{"formula": "BaIr₂Sn₂", "sg": "No. 129", "case": "(100) facet, thickness t = 4.5 Å", "xc": "r2SCAN+D3(BJ)-ATM", "electronic density of states near the Fermi level (within about 0.2 eV) [states/eV per atom]": 0.519}